amorphous 1:3:6 indium-gallium-zinc oxide, pristine structure from quench run 6; HSE06 ΔSCF on r²SCAN geometries (remark: such values missed their lab check; a learned potential made the glass); Δ(ΔBE) vs. crystalline In2O3 (mean O 1s BE minus mean In 3d BE) 0.09 eV; avg. O 1s − Ga 2p BE separation shift (sample minus β-Ga2O3 crystal) -0.18 eV; Δ(ΔBE) vs. crystalline ZnO (mean O 1s BE minus mean Zn 2p BE) -0.23 eV